Within r²SCAN, InAl4N2P3 [R3m] (+3% biaxial strain in the (10-10) plane) is found to have a volume of 18 A^3/atom. Within HSEsol, NiSi2Y2Zn [Pmm2, no. 25] (2.5 GPa) is found to have a volume of 18 A^3/atom.